First-principles data

Compound, Symmetry, Case, Method, Remark, Result, measured
CrCoAl, No. 107, -, PBEsol, -, V/N 11.5 A^3/atom, -
ordered GaTe0.25Se0.25S0.5, No. 156, "(1,1) superlattice", PET-OMat-S+D3(BJ) (machine-learned potential), -, G_Hill 17.26 GPa; Young's modulus E in the Hill approximation 43.58 GPa; max. Γ phonon freq. (computed cell) 316.8 cm-1; Poisson's ratio (Voigt–Reuss–Hill average) 0.262, -
A15 V3Au, No. 223, -, PBEsol, -, cell parameter a 4.808 Å; ρ 10.45 g cm⁻³; mean nearest-neighbour distance 2.475 Å; mean bond length at the V site for 14-fold coordination 2.794 Å, a = 4.88 Å (A15)
Cr3Fe3N2, No. 150, "(1,1) superlattice", RPA@PBEsol, doubtful: it includes the strain energy of another functional's geometry, formation enthalpy -0.06 eV/atom, -